Simulation summary

tetragonal intermetallic CrFeCuIn (P4mm) was studied in SevenNet-l3i5 (machine-learned potential) (remark: not the ground state), where its minimum optical phonon frequency ω<sub>min</sub> at the Γ point (imaginary modes negative) equals 135.1 1/cm. Within PET-OMat-S (machine-learned potential), Al4PAs3 (Amm2) is found to have a minimum optical phonon frequency ω<sub>min</sub> at the Γ point (imaginary modes negative) of 71.22 1/cm. orthorhombic ordered In<sub>0.75</sub>Ga<sub>0.25</sub>P<sub>0.25</sub>As<sub>0.75</sub> (Pmm2) was studied in DFT-PBEsol, where its minimum optical phonon frequency ω<sub>min</sub> at the Γ point (imaginary modes negative) equals 45.30 1/cm. Within PBE+D4, In2AlN2As (P3m1) is found to have a minimum optical phonon frequency ω<sub>min</sub> at the Γ point (imaginary modes negative) of 27.04 1/cm.